First-principles data

At the one-shot HSE06 on r2SCAN+rVV10 orbitals and geometries level, a free-standing (001) film of 12 cation layers cut from monoclinic (P21/c) HfO2 (bare) (remark: this method missed its lab check; the k-mesh can miss a band edge) shows an E_vac − E_VBM(bulk) averaged over both surfaces of 8.48 eV. At the r2SCAN+rVV10 level, a free-standing (100) slab of antipolar orthorhombic (Pbca) ZrO2 with 3 cation layers (indexing cell: 10.1 × 5.3 × 5.1 Å, adsorbates: none) (remark: not checked against measurements; it may have no barrier to the lower form; only metastable; the k-mesh can miss a band edge) shows an ionization energy of the surface with the higher vacuum level of 7.35 eV, an IP (surface with the lower vacuum level) of 7.01 eV, an electron affinity (EA) at the higher-vacuum-level face of 3.61 eV, an EEA on the low-vacuum-level side of the slab of 3.27 eV and a calculated energy band gap (counting any surface states) of 3.7 eV. At the one-shot HSE06 on r2SCAN+rVV10 orbitals and geometries level, a free-standing (111) film of 5 cation layers cut from polar orthorhombic (Pca21) Hf0.5Zr0.5O2 (polar axis c, Hf and Zr in alternate planes, with 2 H2O taken up on each face and 1 × (H⁺ taken off on the positive face and H⁺ added on the negative face) per 45 Å² cell) (remark: this method missed its lab check; sensitive to the arrangement of H; the k-mesh can miss a band edge) shows an ionisation energy from the bulk band edge (polarisation's positive face) of 6.95 eV and an ionisation potential from the bulk valence band maximum at the negatively polarised face of 7.01 eV.